ligand redistribution VOCl3(g) + SiH(CH3)3(g) → VH(O)Cl2(g) + SiCl(CH3)3(g) / ωB97X-D3(BJ) / d(V–H) of the new bond in the first product 1.59 angstrom / V–H Mayer bond order in the first product (new bond) 0.93 / charge on V in the first product from Hirshfeld population analysis 0.46 e / interatomic distance R(Si-Cl) of the newly created bond in the second product 2.08 angstrom / Mayer bond order (MBO) of the newly formed Si–Cl bond in the second product 1.09 / Hirshfeld partial charge q(Si) in the second product 0.39 e